Simulation summary

We ran hybrid DFT (HSE06) on the S_P defect (site 1 of 3) in Al2B6N5P3 [P3m1, #156] (S doping level: 8.33%) (remark: doubtful) and found that its total magnetization of the cell is 0.500 Bohr magnetons and its max. atomic spin moment m_s is 0.013 Bohr magnetons.
When a neutral S vacancy (site 4 of 4) in Hf2PtS4Se2 [P3m1] (36-atom cell) is calculated with rVV10 (remark: doubtful: the moment doesn't fit the electron count, so bands are partly filled on this k-mesh), the total magnetization of the cell is 1.087 Bohr magnetons and the max. atomic spin moment m_s is 0.092 Bohr magnetons.